Simulation summary

WMo2Fe (Cmmm) / r2SCAN / bandwidth of hyperbolic dispersion 0.00 eV / mean interband ε″ (800–2500 nm) 54
NiIrGa2 (P4/mmm) / r2SCAN / bandwidth of hyperbolic dispersion 0.00 eV / mean interband ε″ (800–2500 nm) 26
La2Au3Ga5 (Ibam) / r2SCAN / bandwidth of hyperbolic dispersion 0.00 eV / mean interband ε″ (800–2500 nm) 33
Y2ZnIn (P4/mmm) / r2SCAN / bandwidth of hyperbolic dispersion 0.05 eV / mean interband ε″ (800–2500 nm) 18
Hg (P6/mmm) / r2SCAN / bandwidth of hyperbolic dispersion 0.16 eV / mean interband ε″ (800–2500 nm) 13
SrNi2Pt (R-3m) / r2SCAN / bandwidth of hyperbolic dispersion 0.21 eV / mean interband ε″ (800–2500 nm) 36
Mg3Pd2Sn3 (Cmcm) / r2SCAN / bandwidth of hyperbolic dispersion 0.00 eV / mean interband ε″ (800–2500 nm) 31
Y3Mg3PdAu2 (P-62m) / r2SCAN / bandwidth of hyperbolic dispersion 0.00 eV / mean interband ε″ (800–2500 nm) 38
Mg3AgIn12 (P4/mmm) / r2SCAN / bandwidth of hyperbolic dispersion 0.00 eV / mean interband ε″ (800–2500 nm) 80
AgAu2Zn6 (C2/m) / r2SCAN / bandwidth of hyperbolic dispersion 0.00 eV / mean interband ε″ (800–2500 nm) 35
Sr2Cu4SnGe3 (P-4m2) / r2SCAN / bandwidth of hyperbolic dispersion 0.00 eV / mean interband ε″ (800–2500 nm) 24
NiRhTe4 (P2/m) / r2SCAN+rVV10 / bandwidth of hyperbolic dispersion 0.00 eV / mean interband ε″ (800–2500 nm) 39
Pd3Cu3Al2 (Pmmm) / r2SCAN / bandwidth of hyperbolic dispersion 0.00 eV / mean interband ε″ (800–2500 nm) 45
Pd3Zn5 (Cmmm) / r2SCAN / bandwidth of hyperbolic dispersion 0.00 eV / mean interband ε″ (800–2500 nm) 29
NiCuZn2 (P4/mmm) / r2SCAN / bandwidth of hyperbolic dispersion 0.00 eV / mean interband ε″ (800–2500 nm) 22
Sc2Co3Al (P6_3/mmc) / r2SCAN / bandwidth of hyperbolic dispersion 0.00 eV / mean interband ε″ (800–2500 nm) 46
Ca2PdSi (P2_1/m) / r2SCAN / bandwidth of hyperbolic dispersion 0.08 eV / mean interband ε″ (800–2500 nm) 20
Ni5Si2 (Cccm) / r2SCAN / bandwidth of hyperbolic dispersion 0.00 eV / mean interband ε″ (800–2500 nm) 48
SrAu3Zn2 (Cmcm) / r2SCAN / bandwidth of hyperbolic dispersion 0.00 eV / mean interband ε″ (800–2500 nm) 42
V4W4Mo3 (C2/m) / r2SCAN / bandwidth of hyperbolic dispersion 0.00 eV / mean interband ε″ (800–2500 nm) 46
SrPdCu2Si (Imm2) / r2SCAN / bandwidth of hyperbolic dispersion 0.00 eV / mean interband ε″ (800–2500 nm) 25
Mg2In3Sn (Fmmm) / r2SCAN / bandwidth of hyperbolic dispersion 0.00 eV / mean interband ε″ (800–2500 nm) 75
Ca5YAg6 (Cmmm) / r2SCAN / bandwidth of hyperbolic dispersion 0.00 eV / mean interband ε″ (800–2500 nm) 13
Mg2Pt (I4/mcm) / r2SCAN / bandwidth of hyperbolic dispersion 0.14 eV / mean interband ε″ (800–2500 nm) 22
Rh3Ir2 (P2_1/m) / r2SCAN / bandwidth of hyperbolic dispersion 0.00 eV / mean interband ε″ (800–2500 nm) 68
Ba2Zn3Ga5 (Ibam) / r2SCAN / bandwidth of hyperbolic dispersion 0.00 eV / mean interband ε″ (800–2500 nm) 28
Zr4Rh (I4/m) / r2SCAN / bandwidth of hyperbolic dispersion 0.00 eV / mean interband ε″ (800–2500 nm) 48
LaPd6As4 (P-6m2) / r2SCAN / bandwidth of hyperbolic dispersion 0.00 eV / mean interband ε″ (800–2500 nm) 40
Sr2Au4Zn3Ge (P-4m2) / r2SCAN / bandwidth of hyperbolic dispersion 0.00 eV / mean interband ε″ (800–2500 nm) 50
Ba2RhO4 (I4/mmm) / r2SCAN / bandwidth of hyperbolic dispersion 0.79 eV / mean interband ε″ (800–2500 nm) 0.60
Y2Rh5CuSi2 (P4/mbm) / r2SCAN / bandwidth of hyperbolic dispersion 0.00 eV / mean interband ε″ (800–2500 nm) 34
Hf5ZrN5 (C2/m) / r2SCAN / bandwidth of hyperbolic dispersion 0.00 eV / mean interband ε″ (800–2500 nm) 45